Al3Ru2 (I4/mmm), vacancy-assisted lanthanum migration, on Ru's site, paired with a vacancy of Ru; r2SCAN meta-GGA; La magnetic moment in the lowest-energy configuration: 0 Bohr magnetons; relaxation volume in the lowest-energy state: 18.3 Å3; shortest La-Al distance in the lowest-energy state: 2.72 Å; shortest La-Ru distance in the lowest-energy state: 3.42 Å